Compound; Symmetry; Case; Theory; Remark; Result; experiment
Ni3La(0001) slab; R-3m, #166; -; PET-MAD; -; "transition-state energy for N2 dissociation (MLIP energies and geometries) -0.49 eV; non-dissociative N2 adsorption energy for structures optimised and evaluated with a machine-learning interatomic potential -1.37 eV; MLIP energy of adjacent coadsorbed N2 fragments (MLIP-relaxed structures) -1.06 eV"; -
Rh7B3; P63mc; -; r2SCAN; -; "rigidity modulus 68 GPa; elastic modulus 188 GPa"; -
defect chalcopyrite mercury gallium sulfide; I-4, #82; -; r2SCAN; -; "calculated density 4.85 g cm⁻³; E_hull (compound itself excluded from the hull) -28 meV per atom; cohesive energy of the solid 3.24 eV per atom"; density = 5 g/cm³ (defect chalcopyrite)
LuIrIn; P-62m; -; r2SCAN; -; E_f -0.78 eV per atom; -
HgNi(210) slab; Pm-3m, #221; no spin; PBE; -; E_surf 0.79 J/m²; -
anorpiment (diarsenic trisulfide); P-1, #2; -; r²SCAN+rVV10; -; E_f -0.17 eV per atom; As2S3 (α, orpiment, P21/c): formation enthalpy = -85.8 kJ/mol (298.15 K)
SrZrPt2; Pmmn; no spin; r²SCAN+rVV10; -; volume 22.4 Å³ per atom; -
Sb in Ge(001) at −1.5% strain under H at Δμ = −0.365 eV; -; -; r2SCAN; -; "surface energy (E_surf) 0.786 J/m²; clearing chemical potential -0.632 eV; chemical-potential margin to the nearest phase boundary 0.27 eV; segregation energy E_seg -1.78 eV"; -
EuSiF; R-3m, #166; -; r2SCAN; -; volume 19.0 Å³ per atom; -
Ir3ScB2; P6/mmm, #191; -; r2SCAN; the magnetic order is undecided; net magnetic moment μ 0.06 μB/atom; -
CaMg2Al20; P4/nmm; -; r2SCAN; -; "calculated density 2.62 g cm⁻³; E_hull (compound itself excluded from the hull) 29 meV per atom; cohesive energy of the solid 3.38 eV per atom; D(EF) 0.37 per eV per atom"; -
GaHf2Sb3; P-4m2, #115; -; PBE; -; volume 22.5 Å³ per atom; -